[harmonic transition-state theory on rev-vdW-DF2] reaction MoH(Cp)* → Mo(Cp)* + H* on Mo/N-terminated β-Mo2N(001) (remark: this method missed its lab check on barriers): log10(k_f/s⁻¹) at 200 °C = 7.3, log10(k_f/s⁻¹) at 300 °C = 8.5, log10(k_f/s⁻¹) at 400 °C = 9.3, log10 k_b (s⁻¹ per site, unit coverages) at 300 °C = 10.6
[harmonic transition-state theory on RPBE//rev-vdW-DF2] transfer of the CH3NC(CH2)NCH3 ligand from adsorbed Ru(CH3NC(CH2)NCH3) to the Ru(10-11) surface, giving Ru* and CH3NC(CH2)NCH3*: log10(k_f/s⁻¹) at 200 °C = 3.9, log10(k_f/s⁻¹) at 300 °C = 5.5, log10(k_f/s⁻¹) at 400 °C = 6.6, log10 k_b (s⁻¹ per site, unit coverages) at 300 °C = 4.6